First-principles data

Compound & Space group & Functional & Remark & Result \\
\hline
TaWMoP$_{3}$ & P3m1, No. 156 & r²SCAN & - & volume 15 Å3/atom \\
PdSe & P42/mmc & PBEsol & without LO-TO splitting & highest optical phonon frequency at Γ 276 1/cm \\